{"compound": "TaReMo2P4", "space_group": "Pmm2", "system": "biaxially strained by +1% in the (001) plane", "method": "DFT-PBE", "maximum first-shell bond length around phosphorus [Å]": 2.525, "strain perpendicular to the (001) plane [%]": -0.927}
{"compound": "AlB5N3P3", "space_group": "Amm2", "method": "PBE+D3(BJ)", "maximum first-shell bond length around phosphorus [Å]": 1.899}
{"compound": "Ga5P2As2Sb", "space_group": "Cm", "system": "+1% biaxial strain in the (001) plane", "method": "DFT-PBEsol", "maximum first-shell bond length around phosphorus [Å]": 2.408, "strain perpendicular to the (001) plane [%]": -0.720}
{"compound": "tungsten diphosphide", "space_group": "C2/m", "system": "at a pressure of 3 GPa", "method": "DFT (r2SCAN)", "maximum first-shell bond length around phosphorus [Å]": 2.741, "(V − V0)/V0 [%]": -1.497}
{"compound": "Cs4PF", "space_group": "Pmn2_1", "method": "DFT-PBEsol", "maximum first-shell bond length around phosphorus [Å]": 3.680}
{"compound": "ordered NbAs0.5P0.5", "space_group": "Pc", "system": "[010] axis strained uniaxially by +1%", "method": "DFT-PBE", "maximum first-shell bond length around phosphorus [Å]": 2.629, "mean strain normal to the load axis [%]": -0.235}
{"compound": "Th2P2SeS", "space_group": "P2_1/m", "system": "at a pressure of 4 GPa", "method": "DFT (r2SCAN)", "maximum first-shell bond length around phosphorus [Å]": 3.171, "(V − V0)/V0 [%]": -3.808}
{"compound": "Sr2CP2Cl2", "space_group": "C2/m", "system": "biaxially strained by -1% in the (001) plane", "method": "DFT-PBE", "maximum first-shell bond length around phosphorus [Å]": 1.644, "strain perpendicular to the (001) plane [%]": 1.181}
{"compound": "ordered Ta0.5Nb0.5P", "space_group": "Pc", "system": "biaxially strained by -1.5% in the (001) plane", "method": "DFT-PBEsol", "maximum first-shell bond length around phosphorus [Å]": 2.508, "strain perpendicular to the (001) plane [%]": 1.426}
{"compound": "Mg3PAs", "space_group": "Pmm2", "system": "+3% biaxial strain in the (001) plane", "method": "DFT-PBEsol", "maximum first-shell bond length around phosphorus [Å]": 2.684, "strain perpendicular to the (001) plane [%]": -1.646}
{"compound": "Ga6P5As", "space_group": "Pmm2", "method": "DFT-PBE", "maximum first-shell bond length around phosphorus [Å]": 2.396}
{"compound": "In3GaP4", "space_group": "Cm", "system": "-0.75% biaxial strain in the (001) plane", "method": "DFT-PBE", "maximum first-shell bond length around phosphorus [Å]": 2.595, "strain perpendicular to the (001) plane [%]": 0.590}
{"compound": "SbGa2P2As", "space_group": "Imm2", "method": "DFT-PBE", "maximum first-shell bond length around phosphorus [Å]": 2.381}
{"compound": "MnZnPI", "space_group": "Cm", "system": "biaxially strained by +1.5% in the (010) plane", "method": "DFT-PBE", "maximum first-shell bond length around phosphorus [Å]": 2.422, "strain perpendicular to the (010) plane [%]": -0.873}
{"compound": "ordered Al0.75In0.25P", "space_group": "Amm2", "method": "DFT-PBE", "maximum first-shell bond length around phosphorus [Å]": 2.537}
{"compound": "GaAl3B2P6", "space_group": "Cm", "system": "biaxially strained by -3% in the (100) plane", "method": "DFT-PBE", "maximum first-shell bond length around phosphorus [Å]": 2.384, "strain perpendicular to the (100) plane [%]": 1.895}
{"compound": "zirconium diphosphide", "space_group": "Pnma", "system": "[010] axis strained uniaxially by -0.5%", "method": "DFT-PBEsol", "maximum first-shell bond length around phosphorus [Å]": 2.790, "mean strain normal to the load axis [%]": 0.119}
{"compound": "Ga2AlPAs2", "space_group": "Imm2", "system": "biaxially strained by -0.5% in the (001) plane", "method": "DFT-PBE", "maximum first-shell bond length around phosphorus [Å]": 2.399, "strain perpendicular to the (001) plane [%]": 0.444}
{"compound": "GaAl3PAs3", "space_group": "Cm", "system": "[010] axis strained uniaxially by +0.8%", "method": "DFT-PBE", "maximum first-shell bond length around phosphorus [Å]": 2.423, "mean strain normal to the load axis [%]": -0.190}